DFT results

Compound, Symmetry, System, Functional, Remark, Result
Cu2Ge2STe3, R3m, -, optB88-vdW, doubtful, density of electronic states g(E) within roughly 0.2 eV on either side of the Fermi level 0.528 states/eV per atom
La5TiIn2N2, I4/mmm, -, SevenNet-0 (machine-learned potential), -, B0 69 GPa
RuZr, R-3m, -, LDA, -, density of electronic states g(E) within roughly 0.4 eV on either side of the Fermi level 0.375 states/eV per atom
KAgHfF6, P312, -, PET-MAD-S 1.6 (machine-learned potential), -, B0 24 GPa
CdHg2ZnTe2S2, Cm, -, r2SCAN, -, atomic volume 28.6 Å3/atom
GaSbAs2, R-3m, -, PET-MAD-S 1.6 (machine-learned potential), -, elastic modulus C44 43.39 GPa; ν (Hill average) 0.256; isotropic aggregate VP 4.286 km s⁻¹; polycrystalline transverse sound velocity 2.456 km s⁻¹; θD from the mean sound velocity 292.1 K
K2VMnF6, Fm-3m, -, HSE06, -, ρ_calc 3.394 g/cc; mean NN distance 2.253 angstrom; cell parameter a 8.356 angstrom; mean distance between the potassium site and the 12 closest atoms 2.954 angstrom
Nb2GeC MAX phase, P63/mmc, -, LDA, -, density of electronic states g(E) within roughly 0.2 eV on either side of the Fermi level 0.368 states/eV per atom
TbRu2B2, I4/mmm, -, HSE12, -, atomic volume 14.8 Å3/atom
SrLaAg2As2, P-3m1, lattice fixed to that of SrLaAg2Sb2, r2SCAN, -, wavenumber of the lowest-lying optical phonon at the Brillouin zone centre (negative if imaginary) 56.42 cm-1
β-Co2As2O7, -, P = 5 GPa, PBEsol, -, calculated band gap 0.00 eV
GaAl3P3N, Amm2, -, HSE06, -, calculated lowest direct bandgap 0.298 eV; harmonic average of the effective mass of holes over crystal directions 0.476 m0